Formula; System; Functional; Remark; Built-in potential at zero displacement field (top minus bottom electron barrier) [V]
(111)-oriented polar orthorhombic Hf0.5Zr0.5O2 (space group Pca2_1) between short-circuited (0001)-oriented ruthenium electrodes; 6 cation planes thick, ordered alloy, hcp Ru strained to fit the film, abrupt single-domain model, polarization counted from cubic fluorite, with Ge in place of all the outermost cations at its top interface; PBEsol on r²SCAN+rVV10 geometries; "not checked against measurements; such voltages were far off in lab checks, mostly with the wrong sign"; 0.40
a shorted capacitor of polar (Pca21) Hf0.5Zr0.5O2 (001) between W(110) electrodes; 8 cation planes thick, ordered alloy, bcc W strained to fit the film, single domain, polarization counted from cubic fluorite, with Ga in place of all the outermost cations and 1/2 O removed for each outermost cation at its top interface; PBEsol on r²SCAN+rVV10 geometries; "not checked against measurements; an interface reacted; such voltages were far off in lab checks, mostly with the wrong sign"; 0.60
(001)-oriented polar orthorhombic HfO2 (space group Pca2_1) between short-circuited (110)-oriented tungsten electrodes; 8 cation planes thick, bcc W strained to fit the film, abrupt single-domain model, polarization counted from cubic fluorite, with 1/2 O removed for each outermost cation at its top interface; RPBE on r²SCAN+rVV10 geometries; "not checked against measurements; such voltages were far off in lab checks, mostly with the wrong sign"; -0.36
wurtzite AlN(0001) capacitor with short-circuited Pt(111) electrodes; 8 cation planes thick, fcc Pt strained to fit the film, abrupt single-domain model, with 1/3 N removed for each outermost cation at its top interface; LDA on r²SCAN+rVV10 geometries; "not checked against measurements; an electrode reconstructed; such voltages were far off in lab checks, mostly with the wrong sign"; -1.21